Simulation summary

Ga3AlPBiAs2 [Pm] by WC (remark: doubtful: it includes the strain energy of another functional's geometry) => alloy formation enthalpy from the Pmm2 parent compounds Ga3AlPAs3 and Ga3AlPBi3 30.50 meV/atom